Calculated properties

With rev-vdW-DF2, we obtain for single Pb atom on S-deficient freestanding monolayer 1H-TaS2, one S atom removed from the top surface (where it lands from above, in a periodic sheet of 47 atoms) a φ on the metal-atom side of 5.63 eV. Calculations on SeEt2 adsorbed on α-cristobalite SiO2(101) with 4.9 single silanols per nm² (coverage 0.61 per nm², intact) with HSE06-D3//r2SCAN+rVV10 (remark: the same calculation in r2SCAN+rVV10 missed its lab check) yield an Ead (negative values indicate attraction to the surface) of -0.82 eV. With transition-state theory on PBEsol with r2SCAN+rVV10's prefactor, we obtain for a homoepitaxial Cu adatom at a close-packed step of Cu(100), Ge solute atoms sitting in every other site of the step edge (remark: the same calculation in r2SCAN+rVV10 missed its lab check on barriers; the added element's arrangement is assumed) a hopping rate per path for step descent at 25 °C of 0.25 s⁻¹, a hopping rate per path for step descent at 100 °C of 110 s⁻¹, a hopping rate per path for step descent at 250 °C of 120000 s⁻¹ and a hopping rate per path for step descent at 400 °C of 5.7e+06 s⁻¹. With PBEsol on HSE06 geometries, we obtain for a nearest-neighbor W(In)–V(In) pair in ZnGaInO4 (space group P2/m, monoclinic) (Ga and Zn ordered in rows, charge +2, spin 1, on the In site with 6 O at a mean 2.19 Å and the In site with 6 O at a mean 2.19 Å, about C2 symmetry, nucleus: W with 6 O at 1.80 to 2.07 Å, part of the defect, 5.2 Å from the atom with the most spin) a spin density integrated over the atom's Voronoi cell of -0.001 electrons. With r2SCAN molecular dynamics, we obtain for the recoil ejection of F from the surface of slab of Si(100)-(2×1) with the dimer atoms capped by one OH each along one side of the row and one H each along the other, and 2.5 OH per nm² subsequently exchanged for F (kick along the outward normal to the F atom, which has 1 F-Si bond to the surface and lies 0.60 Å below the highest atom, 1.18 nm² cell at 0 K, one trajectory after a recoil of 6.895 eV) an upward displacement of the F atom at 6.72 fs of 0.53 Å, an upward displacement of the F atom at 14.71 fs of 1.06 Å, an upward displacement of the F atom at 23.71 fs of 1.55 Å, an upward displacement of the F atom at 34.21 fs of 2.01 Å, an upward displacement of the F atom at 47.71 fs of 2.51 Å and an upward displacement of the F atom at 62.71 fs of 3.01 Å. With LC-ωPBE-D3(BJ)/SMD//B3LYP-D4, we obtain for the aqueous cleavage of the Si-Si bond of Si(GeH3)2(OH)-SiH3 (a cluster model of SiGe) by F⁻ (3 further explicit waters, etchant at 1 mol/L, associative path) (remark: this method missed its lab check) a ΔG of the reactant complex vs. separated reactants (25 °C) of 20.8 kJ/mol, a free energy of the Si–F bond-forming transition state TS1 relative to the isolated reactants at 25 °C of 53.2 kJ/mol, a free energy of intermediate 1 (adduct) at 25 °C with respect to the separated reactants of 43.4 kJ/mol, a Gibbs free energy of TS2 (Si–Si bond cleavage) relative to the separated reactants at 25 °C of 92.1 kJ/mol, a free energy of intermediate 2, with the bond cleaved and a new group on the centre, relative to the isolated reactants at 25 °C of 76.6 kJ/mol and a ΔGPC relative to isolated reactants (T = 25 °C) of -37.9 kJ/mol. With rev-vdW-DF2//r2SCAN+rVV10, we obtain for the reaction 1/2 Cl2(g) → Cl(surface) on initially bare Mo(100), after adsorbing 2.5 Cl per nm² (0.79 nm² cell) (remark: r2SCAN+rVV10 missed its lab check; r2SCAN+rVV10's magnetism here may be an artefact) a mean energy change of the reaction on going from zero to this coverage of -3.19 eV and an average reaction energy from 1.3 per nm² to this coverage of -3.22 eV. Calculations on the reaction N-H* + MoO2Cl2 → N-MoO2Cl* + HCl at a full inhibitor layer of butylamine (bound by BuNH2 → C4H11N*; 1.7 per nm²) on amorphous Si3N4 with 4.3 NH2 and 4.3 NH per nm² (1.16 nm² cell) with r2SCAN+rVV10 (remark: not checked against measurements; an unconfirmed saddle; its edge-sharing tetrahedra may be unusually reactive; one patch of a glass that a learned potential made; the slab has a lower form) yield a transition-state level, with the zero of energy at the separated reactants of -1.31 eV and an activation barrier from the adsorbed state of 0.52 eV.